| crystal | case | method | remark | C_Q (e²qQ/h) of ⁷¹Ga [MHz] | EFG asymmetry parameter η |
|---|---|---|---|---|---|
| amorphous InGaZnO<sub>4</sub> | Ga atom (bonded to 5 O; 3.45 Å from the defect) at an O vacancy holding one H (charge -1; as H on metal; the missing O was bonded to 2 Ga and 1 Zn; nearest metals In at 2.0 Å, In at 2.1 Å, In at 2.4 Å, Ga at 2.8 Å and Ga at 3.5 Å) | DFT (r2SCAN) | such values missed their lab check; a learned potential made the glass; it may ionize in a larger cell; metals trap two of the electrons, and in HSE06 such forms are almost never as stable as charge +1 | -13.4 | 0.40 |